{"formula": "monoclinic HfO₂", "sg": "P2₁/c, No. 14", "case": "B_Hf, charge 0, spin 1/2, about C1 symmetry, nucleus: Hf with 7 O at 2.03 to 2.23 Å, 2.23 Å from the atom with the most spin", "xc": "hybrid DFT (HSE06)", "remark": "the isotropic part lacks core polarization", "isotropic ¹⁷⁷Hf hyperfine coupling a [MHz]": -10.8, "axial ¹⁷⁷Hf hyperfine coupling b (A∥ = a + 2b) [MHz]": -0.71}